{"compound": "FeIr3", "space_group": "P4/mmm, #123", "system": "+2.4% biaxial strain in the (110) plane", "method": "PBEsol+DMFT", "calculated band gap E_g [eV]": 0.00}